[r2SCAN] interstitially incorporated Ga in amorphous La2O3, q = +3, mean over supercells (remark: a learned potential made the glass): Bader charge of Ga at the transition state of migration = 1.78 e, total magnetic moment at the transition state of migration = 0.0 Bohr magnetons, distance between Ga and the closest neighboring atom in the activated state of migration = 1.79 angstrom, saddle-point strain energy of the amorphous network during migration = 6.63 eV
[r2SCAN] cubic GaAs, Te at the As position adjacent to a Ga antisite on the As site, in the q = -1 charge state: Bader partial charge q on one gallium atom lying 1.5 Å from the defect center = 0.41 e, Bader partial charge q on one gallium atom lying 2.0 Å from the defect center = -0.05 e, Ga Bader charge averaged over 2 atoms located 3.1 Å from the center of the defect = 0.45 e, Ga Bader charge averaged over 2 atoms located 3.3 Å from the center of the defect = 0.64 e, As Bader charge averaged over 2 atoms located 3.5 Å from the center of the defect = -0.68 e, Bader partial charge q on one gallium atom lying 4.2 Å from the defect center = 0.44 e
[r2SCAN] zinc-blende GaP (space group F-43m), vacancy of P, charge -3, atom: Ga with 3 P at 2.42 to 2.57 Å and 2 Ga at 2.84 Å, 1.8 Å from the defect (remark: metastable, as the same atoms form a lower defect; the vacancy's electrons may be shared out unevenly): QTAIM atomic charge of Ga in the ground state = 0.46 e, change in Ga Bader charge relative to the perfect crystal = -0.34 e
[r2SCAN on r2SCAN+rVV10 geometries] pristine am-Al2O3 surface, Ga atom (in C2H6Ga; bonded to 2 C, and to 2 O of the surface) of reacted GaMe3 (split into C2H6Ga (on O) and CH3 (on Al)), coverage 0.90 × 10¹⁴ cm⁻² (remark: one small patch, and a learned potential made the glass; other products may be lower): Q_Bader of Ga (ground state) = 1.44 e, final-state partial charge on Ga from Bader analysis, including the charge of the core hole = 1.74 e, screening electrons gained by the adsorbate with the core hole (Bader count, which overstates charge transfer) = 0.23
[r2SCAN] an extra Ga atom in amorphous HfO2, charge +3, mean over cells' lowest sites (remark: a learned potential made the glass): q_Bader(Ga) = 1.96 e, total spin moment M_tot = 0.0 Bohr magnetons
[r2SCAN on r2SCAN+rVV10 geometries] bare GaN(10-10), surface Ga atom (bonded to 3 N, and to N of the adsorbate; level with the adsorbate-free surface's top heavy atom) beside intact adsorbed pyridine, coverage 1.01 per nm²: Q_Bader of Ga (ground state) = 1.62 e, final-state partial charge on Ga from Bader analysis, including the charge of the core hole = 1.94 e
[r2SCAN] cubic RuTi (space group Pm-3m), vacancy-mediated migration of Ga, Ti-site substitutional–vacancy pair, vacancy also on the Ti site: Bader charge on Ga at the saddle point = 0.25 e, transition-state gallium magnetic moment = 0 Bohr magnetons, defect relaxation volume in the saddle-point configuration = -2.6 Å3, shortest Ga–Ru separation in the transition-state geometry = 2.65 angstrom, shortest Ga–Ti separation in the transition-state geometry = 2.98 angstrom
[r2SCAN] Ta2N (space group P-31m), Ga migration by the interstitial mechanism: Bader charge on Ga at the saddle point = -0.72 e, transition-state gallium magnetic moment = 0 Bohr magnetons, defect relaxation volume in the saddle-point configuration = 16.3 Å3, shortest Ga–Ta separation in the transition-state geometry = 2.25 angstrom, shortest Ga–N separation in the transition-state geometry = 2.75 angstrom
[r2SCAN on r2SCAN+rVV10 geometries] Ru(0001) with one fcc-bound H atom per top-layer Ru atom, Ga atom (in a molecule with no bond to the surface; bonded to 3 C) of intact adsorbed GaEt3, coverage 0.99 × 10¹⁴ cm⁻²: Q_Bader of Ga (ground state) = 1.20 e
[r2SCAN on r2SCAN+rVV10 geometries] OH-terminated amorphous InGaZnO4 (6.9 OH nm⁻²), surface Ga atom (bonded to 3 O, and to N of the adsorbate; 0.9 Å below the adsorbate-free surface's top heavy atom) beside reacted Hf(NEtMe)4 (turned into C12H33HfN4 (with H from the slab, on Ga and O)), coverage 0.43 × 10¹⁴ cm⁻² (remark: one small patch, and a learned potential made the glass; the surface is metastable, as it has a lower form; other products may be lower): Q_Bader of Ga (ground state) = 1.83 e, final-state partial charge on Ga from Bader analysis, including the charge of the core hole = 2.19 e
[r2SCAN] HfZrO4 (space group Pc), Ga on Hf's site next to Ta on Hf's site, polar orthorhombic phase, Hf and Zr in alternate (001) planes, charge -2, atom: Ga with 5 O at 1.99 to 2.47 Å, part of the defect: QTAIM atomic charge of Ga in the ground state = 1.06 e
[r2SCAN on r2SCAN+rVV10 geometries] beta-Ga2O3 (010) (clean surface), surface Ga atom (bonded to 5 O; 1.7 Å below the adsorbate-free surface's top heavy atom) beside reacted ZnEt2 (split into C2H5Zn (on Ga and O) and C2H5 (on Ga)), coverage 0.73 × 10¹⁴ cm⁻² (remark: the surface is metastable, as it has a lower form; other products may be lower): Q_Bader of Ga (ground state) = 1.92 e, final-state partial charge on Ga from Bader analysis, including the charge of the core hole = 2.30 e